Computed values

DD-PBE0 on r2SCAN+rVV10 geometries run on aluminum- and antimony-doped TiO2 anatase (1 Al and 1 Sb in place of titanium in 16 formula units), most stable configuration found, fully relaxed cell, orthorhombic Pmm2 (remark: not checked against measurements) finished: calculated band gap = 3.64 eV
HSE06 on r2SCAN+rVV10 geometries run on rutile-phase TiO2 in which, per 16 formula units, N occupies 2 of the O sites and 1 O site is left empty, lowest-energy arrangement identified, zero stress, space group Cm (No. 8) (remark: not checked against measurements) finished: calculated band gap = 3.21 eV